DFT results

formula	space group	functional	remark	net magnetic moment μ [μB per atom]
scheelite-type EuWO4	-	r2SCAN meta-GGA	-	1.17
tetragonal NaCoNiAs2	I-4m2	r2SCAN meta-GGA	-	0.00
ErPt2B	P6222	r2SCAN meta-GGA	4f moments left out	0.00
tetragonal Fe3RhN4	I-42m	r2SCAN meta-GGA	-	0.00
trigonal NiMn3S6	P-31c	r2SCAN meta-GGA	-	0.90
KFeO3	Fd-3m	r2SCAN+U	-	0.60
trigonal MnBr2	P-3m1	r2SCAN+rVV10	-	0.83
orthorhombic VSb	Pnma	DFT (PBEsol)	-	0.00
triclinic BaSrB2O5	P-1	r2SCAN meta-GGA	-	0.00
rhombohedral Cs4SrSb2	R-3m	DFT (PBE)	-	0.00
trigonal La2Be3Si3N8	P3	DFT (PBE)	-	0.00
orthorhombic VRuAs	Pnma	r2SCAN meta-GGA	-	0.00